Task: estimate the transition-state theory on optB88-vdW//r²SCAN+rVV10 (no better than guessing on published processes) result for the initial uptake of tricarbonyl(trimethylenemethane)ruthenium with no inhibitor on bare Pt(111) versus amorphous SiO2 with 4.1 OH per nm² (precursor at 10 Pa) (remark: r2SCAN+rVV10 missed its lab check on sticking probabilities; first steps on ideal surfaces, not a film's selectivity; one patch of a glass that a learned potential made; the limits are for a further step that takes 1 s or no time; the reference surface relaxed to a lower form; the slab has a lower form; this approach missed its lab check on selectivity; uptake on Pt(111) may be too high).
Answer: minimum log10 ratio of the uptake rate on Pt(111) to that on SiO2 at 250 °C 4.7, minimum log10 ratio of the uptake rate on Pt(111) to that on SiO2 at 350 °C 4.8, upper limit of log10 of the uptake rate on Pt(111) over that on SiO2 at 250 °C 6.9 and upper limit of log10 of the uptake rate on Pt(111) over that on SiO2 at 350 °C 8.7